## monoclinic In$_{2}$B$_{2}$PAs$_{3}$(010) surface (Cm), 9.3 Å thick film
SCAN+rVV10 results
calculated E$_{g}$: 0.5 eV

## YAg$_{2}$In, (110)-oriented film, with a thickness of about 10 Å
HSE06 results
vacuum work function: 3.8 eV

## orthorhombic ordered CdSe$_{0.5}$Te$_{0.5}$ (Pmn2$_{1}$), $\mathrm{I_{Te}}$ center, 25% I doping
r2SCAN results
calculated largest E$_{g}$ near the Fermi energy: 0.925 eV
calculated energy separation between the highest filled and lowest empty states: 0.000 eV

## hexagonal Ta$_{2}$CN (P-6m2), neutral $\mathrm{C_{N}}$ center, 32 atoms/cell
HSE06 results
D(E) averaged from about 0.4 eV below to about 0.4 eV above E$_{F}$: 0.445 states/eV per atom